DFT results

* gallium mononitride, Mn atom occupying a Ga lattice site adjacent to a Ca atom occupying a Ga lattice site, charge 0, spin 3/2, about Cs symmetry, nucleus: Ga with 4 N at 1.89 to 2.03 Å, 3.3 Å from the atom with the most spin, mean of 2 alike: r2SCAN on HSE06 geometries CQ(⁶⁹Ga) 18.9 MHz, Voronoi spin population of the atom 0.011 electrons
* β-Ga2O3 (C2/m), Ta on Ga's site, charge +1, spin 1/2, on the Ga site with 6 O at a mean 2.00 Å, about Cs symmetry, nucleus: Ga with 4 O at 1.82 to 1.90 Å, 3.38 Å from the atom with the most spin: DD-PBE0 on HSE06 geometries (remark: sensitive to the k-mesh) CQ(⁶⁹Ga) 21.9 MHz, Voronoi spin population of the atom 0.001 electrons
* alpha-aluminum(III) oxide, La atom occupying an Al lattice site adjacent to a Ga atom occupying an Al lattice site, charge -1, spin 1/2, about C1 symmetry, nucleus: Ga with 5 O at 1.98 to 2.26 Å, part of the defect and with the most spin: DD-PBE0 on HSE06 geometries (remark: this charge is never the stable one) CQ(⁶⁹Ga) -17.9 MHz, Voronoi spin population of the atom 0.456 electrons
* 4H-SiC (P63mc), Ga on Si's site next to Si on C's site, 4H polytype, charge 0, spin 1/2, on the hexagonal site of Si and the quasi-cubic site of C, about Cs symmetry, nucleus: Ga with 3 C at 1.95 to 1.96 Å and 1 Si at 2.29 Å, part of the defect, 2.29 Å from the atom with the most spin: r2SCAN on HSE06 geometries CQ(⁶⁹Ga) 47.5 MHz, Voronoi spin population of the atom 0.148 electrons
* wurtzite AlN (P63mc), Ga on Al's site next to Ti on Al's site, charge 0, spin 1/2, about C1 symmetry, nucleus: Ga with 4 N at 1.93 to 1.96 Å, part of the defect, 3.19 Å from the atom with the most spin: HSE06 hybrid DFT (remark: the sign means little, as η is near 1) CQ(⁶⁹Ga) 6.65 MHz, quadrupole asymmetry parameter 0.97